Simulation summary

DFT-r2SCAN gives MgS2O7 (No. 2) an electron effective mass at 20° from the normal to the ac plane of 0.51 m₀, an effective electron mass at 8° to the c direction of 0.71 m₀ and an electron effective mass in a direction tilted 23 degrees from the a axis of 0.74 m₀.
r²SCAN+rVV10 gives NbHTeS (No. 160) an in-plane (ab) electron effective mass of 0.63 m₀ and a c-axis electron effective mass of 0.55 m₀.